{"compound": "tetragonal NbW₂Ta₃", "space_group": "P4/mmm", "method": "SevenNet-l3i5 (machine-learned potential)", "shear modulus (VRH average) [GPa]": 38.45, "VRH-averaged elastic modulus E [GPa]": 108.8, "C11 [GPa]": 269.4, "C12 [GPa]": 188.7, "C13 [GPa]": 180.9, "C33 [GPa]": 260.1}
{"compound": "rhombohedral NbHfC", "space_group": "R3m", "method": "GGA-PBEsol", "θD from the mean sound velocity [K]": 302.8}
{"compound": "orthorhombic AuNa₄Br₃", "space_group": "Cmmm", "method": "GAM", "static εr": 8.8}
{"compound": "tetragonal B₂NP", "space_group": "P4̄m2", "system": "(001)-plane biaxial strain: +2%", "method": "r²SCAN", "calculated smallest valence-to-conduction band gap at the same k-point [eV]": 0.723}
{"compound": "Mg2HgZnTe2Se2", "space_group": "Pmm2", "method": "r²SCAN", "mean atomic volume [Å3/atom]": 29.3}
{"compound": "CrNi4", "space_group": "I4/m", "method": "GGA-PBEsol", "DOS within ~0.4 eV of EF [states/eV per atom]": 1.344}
{"compound": "tetragonal MoRb₂Cl₄Br₂", "space_group": "I4/mmm", "method": "DFT-LDA", "DOS within ~0.2 eV of EF [states/eV per atom]": 0.514, "spin polarization near the Fermi level [%]": 99.92, "max. atomic spin moment ms [Bohr magnetons]": 1.605}
{"compound": "monoclinic In₂Ba₃As₃P", "space_group": "C2", "system": "P = 1 GPa", "method": "r²SCAN", "remark": "without LO-TO splitting", "ω_max(Γ) [1/cm]": 304}
{"compound": "monoclinic Li₂GeS₃ (lithium metathiogermanate)", "space_group": "Cc", "method": "GW (G₀W₀@HSE06)", "calculated band-gap energy [eV]": 4.73}
{"compound": "tetragonal CuRu₃V₂", "space_group": "P4/mmm", "method": "HSE", "bulk modulus K [GPa]": 259}
{"compound": "CdCu2ZnO4", "space_group": "P-42m", "method": "MS-B86bl", "remark": "doubtful: the cell and its end members may not have kept one structure", "ΔE_mix vs. P4̄3m Cd₃ZnO₄ and P4̄3m Cu₃ZnO₄ [meV/atom]": -28.97}
{"compound": "monoclinic InGaBAlAs₄", "space_group": "Pm", "system": "lattice parameters set to InGaBAlP₄ values", "method": "HSE", "calculated smallest valence-to-conduction band gap at the same k-point [eV]": 0.745}
{"compound": "rhombohedral Al₃InPSb₃", "space_group": "R3m", "method": "DFT-LDA", "mean atomic volume [Å3/atom]": 27.8}
{"compound": "RuPtZnAl", "space_group": "F-43m", "method": "N12", "remark": "without LO-TO splitting", "ω_max(Γ) [1/cm]": 278}
{"compound": "trigonal V₂S₃Te", "space_group": "P3m1", "method": "r²SCAN+rVV10", "mass per unit volume [g cm⁻³]": 4.520, "average nearest-neighbour interatomic distance [Å]": 2.422, "cell parameter a [Å]": 3.358, "c lattice constant [Å]": 12.25, "first-shell ⟨d⟩ at the V site [Å]": 2.362}
{"compound": "rhombohedral MgBaSe₂O₆", "space_group": "R3̄", "method": "GGA-PBEsol", "θD from the mean sound velocity [K]": 321.8}